| Crystal | System | Method | Remark | Thermochemical threshold energy at 0 K [eV] |
|---|---|---|---|---|
| gas-phase dissociative electron attachment e⁻ + Ru(Me-amd)(CO)2 → Ru(CO)2 + Me-amd⁻ | Me-amd: N,N'-dimethylacetamidinato | PBE0-D3(BJ)//ωB97X-D3(BJ) | not checked against measurements | 2.39 |
| gas-phase ion-pair dissociation e⁻ + CH2OH → HCHO⁺ + H⁻ + e⁻ | parent molecule: hydroxymethyl radical | ωB97M-V//ωB97X-D3(BJ) | not checked against measurements | 11.23 |
| the gas-phase dissociative ionization e⁻ + GaMe3(NH3) → GaMe3 + NH3⁺ + 2 e⁻ | - | CCSD(T)//ωB97X-D3(BJ) | not checked against measurements | 10.83 |
| the gas-phase dissociative ionization e⁻ + GeMe(SiH3) → Ge(SiH3)⁺ + CH3 + 2 e⁻ | - | B2GP-PLYP-D3(BJ)//ωB97X-D3(BJ) | not checked against measurements | 10.09 |
| reaction PbCl3(g) + e⁻ → PbCl2⁺(g) + Cl(g) + 2e⁻ | - | PBE0-D3(BJ)//ωB97X-D3(BJ) | not checked against measurements | 11.03 |
| gas-phase dissociative ionization e⁻ + RhCp(CO)2 → Rh(CO)2 + Cp⁺ + 2 e⁻ | - | ωB97M-V//ωB97X-D3(BJ) | not checked against measurements | 12.05 |
| the gas-phase ion-pair formation e⁻ + MgCl(NH2) → MgCl⁺ + NH2⁻ + e⁻ | - | B2GP-PLYP-D3(BJ)//ωB97X-D3(BJ) | not checked against measurements | 10.59 |
| gas-phase ion-pair dissociation e⁻ + SiHF2 → SiHF⁺ + F⁻ + e⁻ | - | CCSD(T)//ωB97X-D3(BJ) | not checked against measurements | 11.34 |
| gas-phase dissociative electron attachment e⁻ + SnMe3(CH2Ph) → SnMe3⁻ + CH2Ph | - | B2GP-PLYP-D3(BJ)//ωB97X-D3(BJ) | not checked against measurements; spin-contaminated | 1.13 |
| the gas-phase dissociative electron attachment e⁻ + Zr(NMe2)4 → Zr(NMe2)3 + NMe2⁻ | - | B2GP-PLYP-D3(BJ)//ωB97X-D3(BJ) | not checked against measurements | 3.41 |
| gas-phase ion-pair formation e⁻ + PH2(NEtMe) → PH2⁻ + NEtMe⁺ (rearranged) + e⁻ | - | B2GP-PLYP-D3(BJ)//ωB97X-D3(BJ) | not checked against measurements | 6.79 |
| HfCl3⁺ + NH3 + 2e⁻ channel in electron ionization of gas-phase HfCl3(NH3) | - | CCSD(T)//ωB97X-D3(BJ) | not checked against measurements | 8.80 |
| dissociative (e,2e) reaction of gas-phase SiFBr leading to neutral SiF and the Br⁺ ion | - | B2GP-PLYP-D3(BJ)//ωB97X-D3(BJ) | not checked against measurements | 15.54 |
| Ga(NH2)⁺ + NH2 + 2e⁻ channel in electron ionization of gas-phase Ga(NH2)2 | - | ωB97M-V//ωB97X-D3(BJ) | not checked against measurements | 10.06 |
| gas-phase dissociative ionization e⁻ + ZnEt(SiMe3) → Zn(SiMe3) + C2H5⁺ + 2 e⁻ | - | ωB97M-V//ωB97X-D3(BJ) | not checked against measurements | 10.71 |
| gas-phase dissociative electron attachment e⁻ + RuMeCl3 → RuCl3 + CH3⁻ | - | B2GP-PLYP-D3(BJ)//ωB97X-D3(BJ) | not checked against measurements; a ground state's spin is unsure | 2.24 |
| the gas-phase dissociative ionization e⁻ + Mo(C4H6) → Mo + 1,3-C4H6⁺ + 2 e⁻ | ligand: butadiene | CCSD(T)//ωB97X-D3(BJ) | not checked against measurements; a large triples correction; a ground state's spin is unsure | 10.20 |
| the gas-phase dissociative electron attachment e⁻ + BBrI2 → BBrI⁻ + I | - | r²SCAN-D4//ωB97X-D3(BJ) | not checked against measurements | 1.68 |
| gas-phase ion-pair formation e⁻ + HfF4(OMe2) → HfF3(OMe2)⁺ + F⁻ + e⁻ | - | PBE0-D3(BJ)//ωB97X-D3(BJ) | not checked against measurements | 9.23 |
| gas-phase dissociative ionization e⁻ + SnMe2(OMe) → SnMe(OMe) + CH3⁺ + 2 e⁻ | - | B2GP-PLYP-D3(BJ)//ωB97X-D3(BJ) | not checked against measurements | 10.91 |
| the gas-phase dissociative electron attachment e⁻ + FCN → CN + F⁻ | parent molecule: cyanogen fluoride | ωB97M-V//ωB97X-D3(BJ) | not checked against measurements | 2.17 |
| gas-phase DEA reaction SnH2(OH)2 + e⁻ → SnH(OH)2⁻ + H | - | r²SCAN-D4//ωB97X-D3(BJ) | not checked against measurements | 0.66 |
| the gas-phase dissociative electron attachment e⁻ + Ti(NMe2)(OH) → Ti(NMe2)⁻ + OH | - | PBE0-D3(BJ)//ωB97X-D3(BJ) | not checked against measurements | 4.53 |
| gas-phase dissociative electron attachment e⁻ + AuMe(CNMe) → AuMe + CNMe⁻ (as loosely held pieces) | CNMe: methyl isocyanide | CCSD(T)//ωB97X-D3(BJ) | not checked against measurements | 1.94 |